compound  symmetry  system  theory  remark  result
cubic FeTl12  Im-3, no. 204  -  r2SCAN  -  density ρ 11.20 g/cm³; average nearest-neighbor distance 3.228 Å; unit-cell parameter a 9.060 Å; mean distance d_avg of the 11 nearest atoms from the Tl site 3.383 Å
rhombohedral SrMgAg4Sn2  R-3m, no. 166  -  r2SCAN  -  density ρ 7.223 g/cm³; average nearest-neighbor distance 2.827 Å; unit-cell parameter a 4.756 Å; unit-cell edge length c 27.49 Å; average distance from the Ag site to its first coordination shell 3.019 Å
trigonal ordered CsLaTe0.5Se1.5  P3m1, no. 156  -  PBEsol  -  density ρ 5.178 g/cm³; average nearest-neighbor distance 3.184 Å; unit-cell parameter a 4.483 Å; unit-cell edge length c 16.73 Å; mean distance d_avg of the 3 nearest atoms from the Te site 3.189 Å
trigonal ZnIn2GeO6  P-3m1, no. 164  -  rev-vdW-DF2  -  density ρ 6.033 g/cm³; average nearest-neighbor distance 2.050 Å; unit-cell parameter a 3.231 Å; mean distance d_avg of the 4 nearest atoms from the In site 2.049 Å
CdCrRh2  P4/mmm  -  r2SCAN  doubtful: a missing or small moment may come from starting with too little spin, or none  density ρ 10.68 g/cm³; unit-cell parameter a 2.782 Å; unit-cell edge length c 7.441 Å
tetragonal TaAg5  P4/mmm, no. 123  -  PBEsol  -  density ρ 11.95 g/cm³; average nearest-neighbor distance 2.832 Å; unit-cell parameter a 2.832 Å; unit-cell edge length c 12.48 Å; mean distance d_avg of the 12 nearest atoms from the Ag site 2.865 Å
monoclinic Mo3Hf2Ta3C8  P2/m, no. 10  -  PBEsol  -  density ρ 12.23 g/cm³; average nearest-neighbor distance 2.201 Å; unit-cell parameter a 5.443 Å; b 3.136 Å; unit-cell edge length c 10.37 Å; conventional-cell β 100.1 degrees
orthorhombic ordered Ta0.5Nb0.5B2  Pmmm, no. 47  -  r2SCAN  -  density ρ 9.567 g/cm³; average nearest-neighbor distance 2.001 Å
monoclinic InPTe  C2/m, no. 12  -  r2SCAN+D3(BJ)  -  density ρ 5.269 g/cm³; average nearest-neighbor distance 2.582 Å; unit-cell parameter a 13.19 Å; b 3.973 Å; unit-cell edge length c 7.715 Å; conventional-cell β 121.5 degrees
hexagonal TiMoInC  P63mc, no. 186  -  r2SCAN  -  density ρ 7.674 g/cm³; average nearest-neighbor distance 2.324 Å; unit-cell parameter a 3.104 Å; unit-cell edge length c 14.04 Å; mean distance d_avg of the 3 nearest atoms from the Mo site 2.128 Å
orthorhombic Co6Li2CdSi3  Cmmm, no. 65  -  PBEsol  -  density ρ 6.973 g/cm³; average nearest-neighbor distance 2.374 Å; unit-cell parameter a 3.856 Å; b 11.58 Å; unit-cell edge length c 6.020 Å; mean distance d_avg of the 12 nearest atoms from the Li site 2.628 Å
rhombohedral RbPrTe2  R-3m, no. 166  -  PBEsol  -  density ρ 5.244 g/cm³; average nearest-neighbor distance 3.272 Å; unit-cell parameter a 4.574 Å; unit-cell edge length c 25.25 Å; mean distance d_avg of the 3 nearest atoms from the Te site 3.154 Å
rhombohedral CdAl4Sb4Te  R3m, no. 160  -  PBEsol  -  density ρ 4.592 g/cm³; average nearest-neighbor distance 2.676 Å; unit-cell parameter a 4.392 Å; unit-cell edge length c 54.23 Å; mean distance d_avg of the 4 nearest atoms from the Cd site 2.791 Å
monoclinic TiPd2CoSi4  Pm, no. 6  -  r2SCAN  -  density ρ 6.449 g/cm³; average nearest-neighbor distance 2.352 Å; unit-cell parameter a 5.518 Å; b 3.657 Å; unit-cell edge length c 5.607 Å; conventional-cell β 100.6 degrees
hexagonal SrSc2HfO6  P-6m2, no. 187  -  PBEsol  -  density ρ 5.380 g/cm³; average nearest-neighbor distance 2.080 Å; unit-cell parameter a 3.578 Å; unit-cell edge length c 12.59 Å; mean distance d_avg of the 6 nearest atoms from the Sc site 2.258 Å
orthorhombic NbCu2  Immm, no. 71  -  r2SCAN  -  density ρ 8.863 g/cm³; average nearest-neighbor distance 2.610 Å; unit-cell parameter a 2.634 Å; b 3.956 Å; unit-cell edge length c 7.913 Å; mean distance d_avg of the 12 nearest atoms from the Cu site 2.688 Å
orthorhombic ordered Mg0.5Cd0.5CuO2  Cmmm, no. 65  -  r2SCAN  -  density ρ 6.650 g/cm³; average nearest-neighbor distance 2.115 Å; unit-cell parameter a 6.198 Å; b 8.646 Å; unit-cell edge length c 3.055 Å; mean distance d_avg of the 6 nearest atoms from the Cu site 2.174 Å
orthorhombic V2MoGe  Ama2, no. 40  -  r2SCAN  -  density ρ 8.100 g/cm³; average nearest-neighbor distance 2.460 Å; unit-cell parameter a 4.781 Å; b 6.802 Å; unit-cell edge length c 6.821 Å; mean distance d_avg of the 12 nearest atoms from the Ge site 2.686 Å
trigonal BaFeSeO6  P312, no. 149  -  r2SCAN  -  density ρ 5.033 g/cm³; average nearest-neighbor distance 1.914 Å; unit-cell parameter a 4.923 Å; unit-cell edge length c 5.788 Å; mean distance d_avg of the 6 nearest atoms from the Se site 1.812 Å
orthorhombic LuAlC  Cmcm, no. 63  -  r2SCAN  -  density ρ 7.728 g/cm³; average nearest-neighbor distance 2.157 Å; unit-cell parameter a 3.333 Å; b 11.29 Å; unit-cell edge length c 4.886 Å; mean distance d_avg of the 4 nearest atoms from the Lu site 2.407 Å
orthorhombic Au3Ge  Imm2, no. 44  -  PBEsol  -  density ρ 15.63 g/cm³; average nearest-neighbor distance 2.560 Å; unit-cell parameter a 3.246 Å; b 9.452 Å; unit-cell edge length c 4.596 Å; minimum pair distance r_min around Au sites 2.551 Å
monoclinic SrPbNb4O12  P2/m, no. 10  -  r2SCAN  -  density ρ 5.875 g/cm³; average nearest-neighbor distance 1.973 Å; unit-cell parameter a 5.863 Å; b 3.854 Å; unit-cell edge length c 10.74 Å; conventional-cell β 90.14 degrees
triclinic C5H5NS3  P-1, no. 2  -  r2SCAN+D3(BJ)  -  density ρ 1.696 g/cm³; average nearest-neighbor distance 1.288 Å; unit-cell parameter a 3.843 Å; b 6.427 Å; unit-cell edge length c 14.43 Å; average distance from the S site to its first coordination shell 1.587 Å
orthorhombic Zr2IrNi  Amm2, no. 38  -  r2SCAN  -  density ρ 10.21 g/cm³; average nearest-neighbor distance 2.722 Å; unit-cell parameter a 4.184 Å; b 3.344 Å; unit-cell edge length c 10.07 Å; mean distance d_avg of the 9 nearest atoms from the Ir site 2.759 Å
HfTiSe4  Cm  -  r2SCAN+D3(BJ)  -  density ρ 6.363 g/cm³; average nearest-neighbor distance 2.573 Å; unit-cell parameter a 12.66 Å; b 7.310 Å; unit-cell edge length c 13.77 Å; conventional-cell β 117.3 degrees
trigonal Sn2PtSe6  P-3m1, no. 164  -  r2SCAN+rVV10  -  density ρ 6.776 g/cm³; average nearest-neighbor distance 2.648 Å; unit-cell parameter a 3.792 Å; mean distance d_avg of the 3 nearest atoms from the Se site 2.648 Å
orthorhombic Sc2SbS  Pmmn, no. 59  -  r2SCAN  -  density ρ 4.617 g/cm³; average nearest-neighbor distance 2.720 Å; unit-cell parameter a 3.905 Å; b 6.530 Å; unit-cell edge length c 6.875 Å; mean distance d_avg of the 6 nearest atoms from the S site 2.702 Å
hexagonal ordered Ta0.375Nb0.625N  P-6m2, no. 187  P-6m2 ordering, 19% unlike pairs  r2SCAN  -  density ρ 10.71 g/cm³; average nearest-neighbor distance 2.227 Å; unit-cell parameter a 2.948 Å; unit-cell edge length c 23.06 Å
tetragonal CaAgSn2  P4/nmm, no. 129  -  PBEsol  -  density ρ 6.715 g/cm³; average nearest-neighbor distance 3.024 Å; unit-cell parameter a 4.493 Å; unit-cell edge length c 9.441 Å; average distance from the Sn site to its first coordination shell 3.261 Å
monoclinic Cu2MnGeS2Te2  C2, no. 5  -  r2SCAN  -  density ρ 5.164 g/cm³; average nearest-neighbor distance 2.380 Å; unit-cell parameter a 12.45 Å; b 5.735 Å; unit-cell edge length c 5.755 Å; conventional-cell β 116.1 degrees
Sr4Bi2Se  I4/mmm  -  PBEsol  -  density ρ 5.183 g/cm³; average nearest-neighbor distance 3.027 Å; unit-cell parameter a 5.591 Å; unit-cell edge length c 17.37 Å; mean distance d_avg of the 5 nearest atoms from the Se site 2.859 Å
tetragonal Y2InGa2Sb5  I4mm, no. 107  -  r2SCAN  -  density ρ 6.258 g/cm³; average nearest-neighbor distance 2.911 Å; unit-cell parameter a 4.279 Å; unit-cell edge length c 30.16 Å; average distance from the Sb site to its first coordination shell 3.006 Å